First-principles data

Formula & Symmetry & Case & Method & Remark & Result \\
\hline
Ba3SnO & Imma, orthorhombic & sulfur on the oxygen site (S_O), substituted fraction x = 1/6 & CAM-B3LYP & - & calculated largest eigenvalue gap in the neighborhood of the Fermi level 2.270 eV; calculated HOMO-LUMO gap 2.270 eV \\
LaSeO3F(1 0 0) surface & P-1, triclinic & 9.2 Å thick & PBEsol & - & E_vac − E_CBM 2.66 eV \\
ordered Cd0.25Zn0.75Se0.75Te0.25(11-20) surface & P3m1, trigonal & 6.2 Å thick & r2SCAN & - & surface energy per unit area 0.26 J/m² \\
SrCa3Zr4N8 & C2/m & - & HSE06 & doubtful: the cell and its end members may not have kept one structure & ΔE_mix vs. Imma CaZrN2 and Imma SrZrN2 31.28 meV atom⁻¹ \\
ordered Sr0.75Ca0.25Al2 & P3m1, trigonal & neutral nitrogen interstitial defect (N_i), vs. pure elements, 36 atoms/cell & r2SCAN & - & E_form -0.93 eV \\
VMnRuZn & F-43m, cubic & - & PBEsol+DMFT & - & highest long-lived on-site d-electron moment in the paramagnetic (PM) phase 2.453 Bohr magnetons; largest instantaneous d-shell moment m_inst 2.963 Bohr magnetons \\
Pb3Sn2SeTe4(1 0 0) surface & Imm2, orthorhombic & 8.9 Å thick & r2SCAN+rVV10 & - & surface energy per unit area 0.38 J/m² \\
ordered CdAs0.75P1.25 & P1, triclinic & - & HSE06 & - & ρ 4.596 g/cm³; average nearest-neighbour interatomic distance 2.359 Å; a-axis length 5.350 Å; unit cell dimension b 5.540 Å; c-axis lattice parameter 10.11 Å; average distance from P to its 2 nearest neighbors 2.259 Å \\
FeCo3Ga2 & P4/mmm & (110) surface, 8.0 Å film & r2SCAN & doubtful: it includes the strain energy of another functional's geometry & surface energy per unit area 1.95 J/m² \\
MgZr2N & R3m & (11-20) surface, 6.5 Å film & r2SCAN & - & electronic density of states near the Fermi level (within about 0.2 eV) 0.807 states/eV per atom \\
Cr2Pd9Sb & P4/mmm, tetragonal & neutral antisite antimony on the palladium sublattice (Sb_Pd) (site 1 of 4), vs. pure elements, 24 atoms/cell & PBEsol & - & E_form 2.46 eV \\
Ti6Al2O & P-3m1, trigonal & - & GAM & doubtful: it includes the strain energy of another functional's geometry & ΔHf -0.74 eV atom⁻¹ \\
Ti10Sn7 & P-31m & (11-20) surface, 8.1 Å film & PBEsol & - & electronic density of states near the Fermi level (within about 0.2 eV) 1.206 states/eV per atom \\
ScNiCu & I4mm, tetragonal & manganese on the copper site (Mn_Cu), substituted fraction x = 1/9 & PBEsol & - & electronic density of states near the Fermi level (within about 0.4 eV) 0.694 states/eV per atom; spin polarisation in the vicinity of the Fermi level -4.54 %; total magnetization of the cell 4.383 Bohr magnetons; max. atomic spin moment ms 3.486 Bohr magnetons \\
Nb3WSi2C6 & P3m1, trigonal & aluminum on the silicon site (Al_Si) (site 1 of 2), substituted fraction x = 1/6 & HSEsol & - & electronic density of states near the Fermi level (within about 0.4 eV) 0.301 states/eV per atom \\
TaMoFe4 & - & (10-10) film, about 8 Å thick, with Mn for the outermost Fe & r2SCAN & doubtful & magnetization M 1.52 μ_B/atom \\
YWN3(0 1 0) surface & Ama2, orthorhombic & 14.5 Å thick & vdW-DF-C09 & doubtful: it includes the strain energy of another functional's geometry & surface energy per unit area 1.29 J/m² \\
Nb5Cu & P2/m & - & HISS+SOC & - & calculated VBM–CBM gap 0.00 eV \\
ordered SnGe0.5Si1.5N4 & Cc, monoclinic & - & PBEsol & - & compression modulus 171 GPa \\
MgAuO2 & Cmmm, orthorhombic & - & r2SCAN & - & compression modulus 152 GPa \\
GaAlNAs & Cm, monoclinic & tin on the gallium site (Sn_Ga) (next to 3 N), substituted fraction x = 1/9 & LDA & - & electronic density of states near the Fermi level (within about 0.4 eV) 0.123 states/eV per atom \\
Pd2As3N & P2_1, monoclinic & - & HSE06 & - & electronic density of states near the Fermi level (within about 0.4 eV) 0.192 states/eV per atom \\
Hf3Se4Te2 & P3m1, trigonal & neutral vacancy on the tellurium sublattice (V_Te) (site 2 of 2), vs. pure elements, 36 atoms/cell & PET-OMat-S (machine-learned potential) & doubtful: it includes the strain energy of another functional's geometry & E_form 2.53 eV \\
Ta2Nb2CrC5 & R-3m, rhombohedral & hafnium on the tantalum site (Hf_Ta), substituted fraction x = 1/8 & r2SCAN+rVV10 & - & electronic density of states near the Fermi level (within about 0.4 eV) 0.281 states/eV per atom; spin polarisation in the vicinity of the Fermi level 1.02 %; total magnetization of the cell 9.028 Bohr magnetons; max. atomic spin moment ms 2.287 Bohr magnetons \\